[LAK on r2SCAN geometries] a-InGaZnO4, O atom (bonded to 2 In, 1 Ga and 1 Zn; 3.07 Å from the defect) at interstitial H (charge +1; as a hydroxyl; nearest metals In at 2.5 Å, Ga at 2.6 Å, Ga at 2.7 Å, Zn at 2.7 Å and In at 3.0 Å) (remark: such values missed their lab check; a learned potential made the glass; the sign means little, as η is near 1): ¹⁷O QCC (C_Q) = -1.76 MHz